{"compound": "Bi2MgSnO6", "space_group": "R3", "method": "DFT-r2SCAN", "remark": "signs depend on the cell's orientation", "piezoelectric charge constant (d11) [pC/N]": 0.9, "piezoelectric charge constant (d14) [pC/N]": 12.0, "piezoelectric charge constant (d15) [pC/N]": 106, "piezoelectric charge constant (d22) [pC/N]": 42.3, "piezoelectric charge constant (d31) [pC/N]": 6.7, "piezoelectric charge constant (d33) [pC/N]": 14.6}
{"compound": "cubic Mn-I boracite (B₇IMn₃O₁₃)", "method": "r²SCAN+U and HSE06", "remark": "signs depend on the cell's orientation", "piezoelectric charge constant (d14) [pC/N]": 9.7}
{"compound": "InMg₂O₆Sb", "space_group": "R3", "method": "DFT-r2SCAN", "remark": "signs depend on the cell's orientation", "piezoelectric charge constant (d11) [pC/N]": -1.3, "piezoelectric charge constant (d14) [pC/N]": 0.8, "piezoelectric charge constant (d15) [pC/N]": 1.6, "piezoelectric charge constant (d22) [pC/N]": 0.8, "piezoelectric charge constant (d31) [pC/N]": -0.4, "piezoelectric charge constant (d33) [pC/N]": -1.2}
{"compound": "hexagonal CdTe", "method": "r²SCAN+rVV10 and r²SCAN", "remark": "signs depend on the cell's orientation", "piezoelectric charge constant (d15) [pC/N]": -7.2, "piezoelectric charge constant (d31) [pC/N]": -2.0, "piezoelectric charge constant (d33) [pC/N]": 3.3}
{"compound": "La3MgAlSe7", "space_group": "P63", "method": "r²SCAN+rVV10 and r²SCAN", "remark": "signs depend on the cell's orientation", "piezoelectric charge constant (d14) [pC/N]": -1.2, "piezoelectric charge constant (d15) [pC/N]": 3.4, "piezoelectric charge constant (d31) [pC/N]": 22.4, "piezoelectric charge constant (d33) [pC/N]": -57.5}
{"compound": "BiClO₃Se", "space_group": "P2₁2₁2₁", "method": "DFT-r2SCAN", "remark": "signs depend on the cell's orientation", "piezoelectric charge constant (d14) [pC/N]": 9.9, "piezoelectric charge constant (d25) [pC/N]": 9.7, "piezoelectric charge constant (d36) [pC/N]": 14.0}
{"compound": "ordered Hg₀.₅Zn₀.₅Se", "space_group": "Cm", "method": "r²SCAN+rVV10 and r²SCAN", "remark": "signs depend on the cell's orientation", "piezoelectric charge constant (d31) [pC/N]": 1.0, "piezoelectric charge constant (d32) [pC/N]": -3.7, "piezoelectric charge constant (d33) [pC/N]": 2.2, "piezoelectric charge constant (d35) [pC/N]": -7.0}
{"compound": "CaNO₂Ta", "space_group": "Pmc2₁", "method": "DFT-r2SCAN", "remark": "signs depend on the cell's orientation", "piezoelectric charge constant (d15) [pC/N]": 7.4, "piezoelectric charge constant (d24) [pC/N]": 28.3, "piezoelectric charge constant (d31) [pC/N]": -5.7, "piezoelectric charge constant (d32) [pC/N]": 10.7, "piezoelectric charge constant (d33) [pC/N]": 17.5}
{"compound": "Pt4SeS3", "space_group": "P-4m2", "method": "DFT-r2SCAN", "remark": "signs depend on the cell's orientation", "piezoelectric charge constant (d15) [pC/N]": -2.7, "piezoelectric charge constant (d31) [pC/N]": 0.1}
{"compound": "CrO₆PtSb", "space_group": "P4₂nm", "method": "r²SCAN+U and PBEsol+U", "remark": "signs depend on the cell's orientation", "piezoelectric charge constant (d15) [pC/N]": -0.7, "piezoelectric charge constant (d31) [pC/N]": -0.2, "piezoelectric charge constant (d33) [pC/N]": 0.3}
{"compound": "AlBBaF₂O₃", "space_group": "P6̄2c", "method": "DFT-r2SCAN", "remark": "signs depend on the cell's orientation", "piezoelectric charge constant (d11) [pC/N]": 1.6}
{"compound": "ordered In₀.₅Al₀.₅Sb", "space_group": "I4̄2d", "method": "r²SCAN+rVV10 and r²SCAN", "remark": "signs depend on the cell's orientation", "piezoelectric charge constant (d14) [pC/N]": -2.0, "piezoelectric charge constant (d36) [pC/N]": -2.7}
{"compound": "AgScSe₂", "space_group": "P2₁2₁2₁", "method": "DFT-r2SCAN", "remark": "signs depend on the cell's orientation", "piezoelectric charge constant (d14) [pC/N]": -3.7, "piezoelectric charge constant (d25) [pC/N]": -2.9, "piezoelectric charge constant (d36) [pC/N]": -8.0}
{"compound": "Ca₄Sb₂Te", "space_group": "I4̄2d", "method": "r²SCAN+rVV10 and r²SCAN", "remark": "signs depend on the cell's orientation", "piezoelectric charge constant (d14) [pC/N]": 8.2, "piezoelectric charge constant (d36) [pC/N]": 9.8}
{"compound": "In₂S₂Se₂Zn", "space_group": "C2", "method": "r²SCAN+rVV10 and r²SCAN", "remark": "signs depend on the cell's orientation", "piezoelectric charge constant (d34) [pC/N]": 6.1, "piezoelectric charge constant (d36) [pC/N]": -2.7}
{"compound": "BeS₂Zn", "space_group": "I4̄2d", "method": "DFT-r2SCAN", "remark": "signs depend on the cell's orientation", "piezoelectric charge constant (d14) [pC/N]": -0.1, "piezoelectric charge constant (d36) [pC/N]": -0.5}
{"compound": "B₆Co₄O₁₃", "space_group": "I4̄3m", "method": "r²SCAN+U and HSE06", "remark": "signs depend on the cell's orientation", "piezoelectric charge constant (d14) [pC/N]": -1.2}
{"compound": "O₁₀PSb₅", "space_group": "P2₁2₁2₁", "method": "DFT-r2SCAN", "remark": "signs depend on the cell's orientation", "piezoelectric charge constant (d14) [pC/N]": -20.1, "piezoelectric charge constant (d25) [pC/N]": 4.0, "piezoelectric charge constant (d36) [pC/N]": -6.8}
{"compound": "MnNiO₆Ti₂", "space_group": "R3", "method": "r²SCAN+U and HSE06", "remark": "signs depend on the cell's orientation", "piezoelectric charge constant (d11) [pC/N]": -1.5, "piezoelectric charge constant (d14) [pC/N]": 0.6, "piezoelectric charge constant (d15) [pC/N]": -1.9, "piezoelectric charge constant (d22) [pC/N]": 0.0, "piezoelectric charge constant (d31) [pC/N]": -0.6, "piezoelectric charge constant (d33) [pC/N]": 1.7}
{"compound": "BeCu₂S₄Sn", "space_group": "I4̄2m", "method": "DFT-r2SCAN", "remark": "signs depend on the cell's orientation", "piezoelectric charge constant (d14) [pC/N]": 2.8, "piezoelectric charge constant (d36) [pC/N]": 0.5}
{"compound": "CaGe₂O₇V", "space_group": "C2", "method": "r²SCAN+U and HSE06", "remark": "signs depend on the cell's orientation", "piezoelectric charge constant (d14) [pC/N]": 28.5, "piezoelectric charge constant (d16) [pC/N]": -7.6, "piezoelectric charge constant (d21) [pC/N]": 2.0, "piezoelectric charge constant (d22) [pC/N]": -3.5, "piezoelectric charge constant (d23) [pC/N]": -2.3, "piezoelectric charge constant (d25) [pC/N]": 4.9}
{"compound": "CuMg₂O₆Te", "space_group": "P1", "method": "r²SCAN and HSE06", "remark": "signs depend on the cell's orientation", "piezoelectric charge constant (d31) [pC/N]": -2.0, "piezoelectric charge constant (d32) [pC/N]": 6.7, "piezoelectric charge constant (d33) [pC/N]": -0.3, "piezoelectric charge constant (d34) [pC/N]": -19.1, "piezoelectric charge constant (d35) [pC/N]": 3.0, "piezoelectric charge constant (d36) [pC/N]": -1.3}
{"compound": "ordered In₀.₁₂₅Ga₀.₈₇₅As", "space_group": "F4̄3m", "method": "DFT-r2SCAN", "remark": "signs depend on the cell's orientation", "piezoelectric charge constant (d14) [pC/N]": -4.1}
{"compound": "BiGaO3", "space_group": "R3c", "method": "DFT-r2SCAN", "remark": "signs depend on the cell's orientation", "piezoelectric charge constant (d15) [pC/N]": 308, "piezoelectric charge constant (d22) [pC/N]": 106, "piezoelectric charge constant (d31) [pC/N]": 5.5, "piezoelectric charge constant (d33) [pC/N]": 16.6}